Within r2SCAN, NiPd4In5 in P4/mmm, no. 123 is found to have a ratio of the second-greatest to the greatest of the three principal plasma energies of 1, a share of sunlight that a flat surface absorbs of 33 %, a transmittance of daylight through a film 10 nm thick of 40 %, a plasmonic quality −ε1/ε2 at 633 nm of 0.22, a reflectance at 633 nm of 45 % and a contrast of the reflectance between polarisations at 633 nm of 1 points. Within r2SCAN, monoclinic LaNbO4 is found to have a formation energy of -3.42 eV/atom. Within r2SCAN+D4, Te2SeO7 in Pmn21 is found to have a formation energy of -0.93 eV/atom. Within HSE06, ThZrSe6 in Pm (carriers: electrons) is found to have a least vertical distance from the electrons' band to the next, near its edge, in HSE06, up to 5 eV of 0.26 eV and a limited density-of-states mass of the electrons in HSE06 of 0.75 mₑ. Within r2SCAN+rVV10, Li4CuZnGe2 in P-4m2 is found to have a shear modulus of 49 GPa and a Young's modulus of 117 GPa. Within r2SCAN, LiPdH2 in P4/mmm (no spin) is found to have a formation energy of -0.38 eV/atom. Within r2SCAN+rVV10, NaLi2P in Fm-3m, no. 225 is found to have a share of the positive part of the expansion at 300 K that modes with a negative Grüneisen parameter cancel, by r2SCAN of 0.00 % and a product of Young's modulus and the square of r2SCAN's mean linear expansion at 300 K with dispersion forces of 78.5 J/(m³ K²). Within phonons at Γ and the response to a field (r2SCAN+rVV10), Ga2Te5 in P21/c, no. 14 is found to have a static permittivity, as AMSET was given it of 25.1 and a polar phonon's effective energy of 16 meV. Within strained cells' stresses (r2SCAN+rVV10), TlCuHfSe3 in Cmcm, no. 63 (temperature: 600, bands: hse06, carriers: electrons, doping: 19) is found to have a longitudinal modulus, as AMSET was given it of 83 GPa. Sc4In2O9 in P-3c1, no. 165 was studied in r2SCAN, where its density equals 5.08 g/cm³, its energy above competing phases equals 45 meV/atom and its cohesive energy equals 6.24 eV/atom. Ca2Tm2Cu5O10 in P21/c, no. 14 (temperature: 300) was studied in Boltzmann equation in r2SCAN+U, where its mean width of the phonons, as a share of their frequency, in r2SCAN+U at 300 K equals 2.3 % and its share of the lattice thermal conductivity that is tunnelling between modes at 300 K by the Boltzmann equation in r2SCAN+U equals 16.96 %. La2Nb12W3O37 in C2/m, no. 12 (wavelength: 633, thickness: 10) was studied in PBEsol, from the optical spectrum, where its plasma energy of the free electrons equals 2.13 eV. LuBi in P-6m2 (temperature: 600, bands: hse06, doping: 20) was studied in Boltzmann transport at a constant relaxation time (r2SCAN's bands fitted to HSE06's, without spin-orbit coupling), where its Seebeck coefficient with 10²⁰ electrons per cm³ at 600 K from the bands alone equals -18 μV/K, its conductivity mass with 10²⁰ electrons per cm³ at 600 K equals 0.29 mₑ, its complexity factor with 10²⁰ electrons per cm³ at 600 K equals 15.8, its peak power factor with electrons at 600 K for 10 fs equals 85.0 μW/(cm K²), its peak power factor with electrons at 600 K for 10 fs along the best axis equals 131.7 μW/(cm K²) and its ratio of the best axis's peak power factor with electrons at 600 K to the worst axis's at that doping equals 2.1. Within r2SCAN, Zr3CuAu5 in I4mm, no. 107 is found to have a calculated band gap of 0.00 eV. Within r2SCAN+rVV10, a (-1 1 2)-oriented surface of (NO2)W2F13 in P-1, no. 2 is found to have a surface energy of 0.14 J/m2. Within Boltzmann equation in the hybrid HSE06, B3 ZnO (temperature: 300) is found to have a mean lattice thermal conductivity at 300 K by the Boltzmann equation in HSE06 of 59.64 W/(m K), a lattice thermal conductivity in its worst direction at 300 K by the Boltzmann equation in HSE06 of 59.64 W/(m K), a ratio of the best direction's lattice thermal conductivity to the worst's at 300 K by the Boltzmann equation in HSE06 of 1.00, a mean width of the phonons, as a share of their frequency, at 300 K by the Boltzmann equation in HSE06 of 0.82 % and a share of the lattice thermal conductivity that is tunnelling between modes at 300 K by the Boltzmann equation in HSE06 of 0.66 %. As measured, ZnO (P63mc) has a thermal conductivity of 0.6 W/(cm K), or 60 W/(m K).